{"formula": "gaseous As(iPr)Cl2", "case": "name: dichloro(isopropyl)arsine", "xc": "ωB97M-V//ωB97X-D3(BJ)", "E(cation, optimized) − E(cation, neutral geometry) [eV]": -0.45}
{"formula": "gaseous Mn(MeCp)(CO)2", "case": "name: dicarbonyl(methylcyclopentadienyl)manganese", "xc": "ωB97M-V//ωB97X-D3(BJ)", "remark": "a ground state's spin is unsure", "E(cation, optimized) − E(cation, neutral geometry) [eV]": -0.31}
{"formula": "gaseous SiF(NCO)", "case": "name: fluoro(isocyanato)silicon", "xc": "ωB97M-V//ωB97X-D3(BJ)", "E(cation, optimized) − E(cation, neutral geometry) [eV]": -0.47, "energy of the optimised anion relative to the vertically formed anion [eV]": -0.22}
{"formula": "gaseous GaH3(OH2)", "case": "name: aquatrihydridogallium", "xc": "ωB97M-V//ωB97X-D3(BJ)", "E(cation, optimized) − E(cation, neutral geometry) [eV]": -1.09}
{"formula": "gaseous TaOBr2", "case": "name: dibromooxotantalum", "xc": "ωB97M-V//ωB97X-D3(BJ)", "E(cation, optimized) − E(cation, neutral geometry) [eV]": -0.41, "energy of the optimised anion relative to the vertically formed anion [eV]": -0.05}
{"formula": "gaseous InH(NMe2)2", "case": "name: bis(dimethylamido)hydridoindium", "xc": "ωB97M-V//ωB97X-D3(BJ)", "E(cation, optimized) − E(cation, neutral geometry) [eV]": -0.45}
{"formula": "gaseous ScMe", "case": "name: methylscandium", "xc": "ωB97M-V//ωB97X-D3(BJ)", "remark": "spin-contaminated; not a one-electron transition, so may not be a spectrum's first strong band", "E(cation, optimized) − E(cation, neutral geometry) [eV]": 0.00}
{"formula": "gaseous GeMe2(SiH3)", "case": "name: dimethyl(silyl)germanium", "xc": "ωB97M-V//ωB97X-D3(BJ)", "E(cation, optimized) − E(cation, neutral geometry) [eV]": -0.83, "energy of the optimised anion relative to the vertically formed anion [eV]": -0.74}
{"formula": "gaseous SiH3(hfac)", "case": "name: (hexafluoroacetylacetonato)silane", "xc": "ωB97M-V//ωB97X-D3(BJ)", "negative of the cation's reorganisation energy from the neutral geometry (cation fragments into a loose complex) [eV]": -1.08, "energy of the optimised anion relative to the vertically formed anion [eV]": -0.82}
{"formula": "gaseous ZnBr", "case": "name: zinc monobromide", "xc": "ωB97M-V//ωB97X-D3(BJ)", "E(cation, optimized) − E(cation, neutral geometry) [eV]": -0.11, "energy of the optimised anion relative to the vertically formed anion [eV]": -0.26}
{"formula": "gaseous BiI", "case": "name: bismuth monoiodide", "xc": "ωB97M-V//ωB97X-D3(BJ)", "E(cation, optimized) − E(cation, neutral geometry) [eV]": -0.03}
{"formula": "gaseous Al(vinyl)3", "case": "name: trivinylaluminium", "xc": "ωB97M-V//ωB97X-D3(BJ)", "E(cation, optimized) − E(cation, neutral geometry) [eV]": -0.90}
{"formula": "gaseous Mo(CO)2(NO)", "case": "name: dicarbonyl(nitrosyl)molybdenum", "xc": "ωB97M-V//ωB97X-D3(BJ)", "E(cation, optimized) − E(cation, neutral geometry) [eV]": -0.54}
{"formula": "gaseous GeCl(OMe)", "case": "name: chloro(methoxo)germanium", "xc": "ωB97M-V//ωB97X-D3(BJ)", "E(cation, optimized) − E(cation, neutral geometry) [eV]": -0.64, "energy of the optimised anion relative to the vertically formed anion [eV]": -0.34}
{"formula": "gaseous MoI5", "case": "name: molybdenum pentaiodide", "xc": "ωB97M-V//ωB97X-D3(BJ)", "remark": "a ground state's spin is unsure", "ΔE for cation relaxation from the neutral equilibrium structure to a rearranged structure [eV]": -0.23}
{"formula": "gaseous Mg(NH2)(OtBu)", "case": "name: amido(tert-butoxo)magnesium", "xc": "ωB97M-V//ωB97X-D3(BJ)", "ΔE for cation relaxation from the neutral equilibrium structure to a rearranged structure [eV]": -0.25}
{"formula": "gaseous TiCl3(OtBu)", "case": "name: (tert-butoxo)trichlorotitanium", "xc": "ωB97M-V//ωB97X-D3(BJ)", "remark": "the ion is at best metastable", "E(cation, optimized) − E(cation, neutral geometry) [eV]": -0.83}
{"formula": "gaseous InMe2(OPh)", "case": "name: dimethyl(phenoxo)indium", "xc": "ωB97M-V//ωB97X-D3(BJ)", "E(cation, optimized) − E(cation, neutral geometry) [eV]": -0.52}
{"formula": "gaseous MoF3", "case": "name: molybdenum trifluoride", "xc": "ωB97M-V//ωB97X-D3(BJ)", "E(cation, optimized) − E(cation, neutral geometry) [eV]": -0.45}
{"formula": "gaseous SeH(OEt)", "case": "name: ethoxohydridoselenium", "xc": "ωB97M-V//ωB97X-D3(BJ)", "remark": "the ion is at best metastable", "E(cation, optimized) − E(cation, neutral geometry) [eV]": -0.58}
{"formula": "gaseous InH3(OH2)", "case": "name: aquatrihydridoindium", "xc": "ωB97M-V//ωB97X-D3(BJ)", "negative of the cation's reorganisation energy from the neutral geometry (cation fragments into a loose complex) [eV]": -1.11}
{"formula": "gaseous TaCl5(py)", "case": "name: pentachloro(pyridine)tantalum", "xc": "ωB97M-V//ωB97X-D3(BJ)", "E(cation, optimized) − E(cation, neutral geometry) [eV]": -0.90, "energy of the optimised anion relative to the vertically formed anion [eV]": -0.29}
{"formula": "gaseous SnFI3", "case": "name: fluorotriiodotin", "xc": "ωB97M-V//ωB97X-D3(BJ)", "E(cation, optimized) − E(cation, neutral geometry) [eV]": -0.58, "energy of the optimised anion relative to the vertically formed anion [eV]": -1.07}
{"formula": "gaseous SnBr", "case": "name: tin monobromide", "xc": "ωB97M-V//ωB97X-D3(BJ)", "E(cation, optimized) − E(cation, neutral geometry) [eV]": -0.08, "energy of the optimised anion relative to the vertically formed anion [eV]": -0.14}
{"formula": "gaseous InCl2(NEtMe)", "case": "name: dichloro(ethylmethylamido)indium", "xc": "ωB97M-V//ωB97X-D3(BJ)", "remark": "the ion is at best metastable", "E(cation, optimized) − E(cation, neutral geometry) [eV]": -0.47}
{"formula": "gaseous GeH2I", "case": "name: iodogermyl radical", "xc": "ωB97M-V//ωB97X-D3(BJ)", "E(cation, optimized) − E(cation, neutral geometry) [eV]": -0.85, "energy of the optimised anion relative to the vertically formed anion [eV]": -0.82}
{"formula": "gaseous MoO(NH2)2", "case": "name: diamidooxomolybdenum", "xc": "ωB97M-V//ωB97X-D3(BJ)", "remark": "a ground state's spin is unsure", "E(cation, optimized) − E(cation, neutral geometry) [eV]": -0.08, "energy of the optimised anion relative to the vertically formed anion [eV]": -0.74}
{"formula": "gaseous NBr3", "case": "name: nitrogen tribromide", "xc": "ωB97M-V//ωB97X-D3(BJ)", "E(cation, optimized) − E(cation, neutral geometry) [eV]": -0.71, "energy of the optimised anion relative to the vertically formed anion [eV]": -0.84}
{"formula": "gaseous SiH2(OtBu)", "case": "name: (tert-butoxo)dihydridosilicon", "xc": "ωB97M-V//ωB97X-D3(BJ)", "E(cation, optimized) − E(cation, neutral geometry) [eV]": -1.09, "energy of the optimised anion relative to the vertically formed anion [eV]": -0.73}
{"formula": "gaseous CoCl2(PMe3)", "case": "name: dichloro(trimethylphosphine)cobalt", "xc": "ωB97M-V//ωB97X-D3(BJ)", "remark": "spin-contaminated", "E(cation, optimized) − E(cation, neutral geometry) [eV]": -0.59}
{"formula": "gaseous BiCl2", "case": "name: bismuth dichloride", "xc": "ωB97M-V//ωB97X-D3(BJ)", "E(cation, optimized) − E(cation, neutral geometry) [eV]": -0.11, "energy of the optimised anion relative to the vertically formed anion [eV]": -0.35}
{"formula": "gaseous PbI2", "case": "name: lead diiodide", "xc": "ωB97M-V//ωB97X-D3(BJ)", "ΔE for cation relaxation from the neutral equilibrium structure to a rearranged structure [eV]": -0.60, "energy of the optimised anion relative to the vertically formed anion [eV]": -0.26}